Computed values

According to LDA on r²SCAN+rVV10 geometries, a substrate-free film comprising 5 (111) cation planes of the cubic HfO2 crystal (P-43m) (at -6% biaxial strain, bare, held to its symmetry) (remark: not checked against measurements; includes the effect of the field from its faces' net charge; keeps its phase only while its symmetry is held) has a (E_slab − N·E_bulk)/(2A), with E_bulk at the same strain as the slab of 0.873 J/m^2 and an E_rel (ref. bulk m-phase, P21/c, at zero strain) of 486.8 meV per cation.

According to LDA on r²SCAN+rVV10 geometries, an unsupported (101) nanosheet comprising 8 cationic layers of orthorhombic Pca21-ZrO2 (polar axis: c, adsorbed H2O: 5 per face, cell area: 37 Å²) (remark: not checked against measurements; includes the effect of the field from its faces' net charge; it may have no barrier to the lower form; only metastable) has a slab energy in excess of the bulk crystal and free H2O at 0 K, divided by the total area of both surfaces of -1.192 J/m^2 and an E_form from bulk monoclinic P21/c and free molecular H2O at 0 K of -304.7 meV per cation.

At the r²SCAN on r²SCAN+rVV10 geometries level, a freestanding Hf0.5Zr0.5O2 membrane with (112) faces and 8 cation layers, derived from the tetragonal P42/nmc polymorph (indexed on a 3.6 × 3.6 × 5.2 Å cell, Hf and Zr in alternate planes, in-plane lattice relaxed, with areas as cut, bare) (remark: not checked against measurements; the film left that phase as it relaxed, and what it became depends on the search) shows a surface excess energy per unit area relative to the parent crystal, averaged over both sides of 1.501 J/m^2, an energy with respect to the bulk monoclinic (P21/c) phase of 543.4 meV per cation and an absolute value of the vacuum-level discontinuity across the film of 0.00 eV.